HfTiIr4Ga2 [Cmmm] by SOGGA → average DOS within approximately ±0.4 eV of the Fermi level 0.257 states/eV per atom, highest phonon frequency at q = 0 for the cell used in the calculation 290.8 cm-1, TiIr2Ga–HfIr2Ga mixing energy (I4/mmm endmembers as reference) 8.432 meV atom⁻¹
Ga3AlP4 [P3m1, No. 156], Pb replacing Al (site 1 of 2), 1 in 6 by DFT-HSE06 → calculated largest energy gap near the Fermi level 0.804 eV, calculated occupied-unoccupied gap 0.000 eV
Ge3Si5 [P-4m2], neutral H interstitial, 32-atom cell by DFT-HSE06 → calculated largest energy gap near the Fermi level 0.728 eV, calculated occupied-unoccupied gap 0.000 eV
SnPtSe4 [P-3m1, No. 164] by r²SCAN+D3(BJ) → average DOS within approximately ±0.4 eV of the Fermi level 0.106 states/eV per atom
HfCoSi [P4/nmm], neutral Si-on-Co antisite, 24-atom cell, from the pure elements by r²SCAN+rVV10 → energy of formation 0.76 eV
FeIrB [Fdd2], (100) surface, 8.4 Å film by DFT-r2SCAN → average nearest-neighbor distance 2.103 Å, height difference between the highest and lowest nuclei in the film 7.268 Å, shortest interatomic distance 2.002 Å
KPF6 [R-3, No. 148] by vdW-DF-cx → calculated band gap 7.72 eV
tetragonal YNbO4 [I41/a], Te substituting for Nb, 25% Te by DFT-HSE06 (remark: doubtful: the cells may differ in a second way, such as a distortion that only some of them made, so their differences needn't come from the stated change) → largest local spin magnetic moment μ_spin 0.199 Bohr magnetons